gaseous RuEt⁺, triplet, rearranged, cation of: ethylruthenium by ωB97X-D3(BJ) -> stockholder (Hirshfeld) charge on Ru 0.74 e, Hirshfeld spin on Ru 1.99